Simulation summary

[r²SCAN+rVV10] titanium adatom on free-standing single-layer 1T-ZrS2 (remark: such values missed their lab check): charge-state transition level (2+/+) referenced to the VBM = 0.65 eV, charge-state transition level (2+/+) under the CBM = 0.88 eV, Fermi-level position of the +2/+1 charge-state transition, with the vacuum level as zero = -6.15 eV, charge-state transition level (+/0) referenced to the VBM = 1.24 eV, charge-state transition level (+/0) under the CBM = 0.30 eV, Fermi-level position of the +1/0 charge-state transition, with the vacuum level as zero = -5.56 eV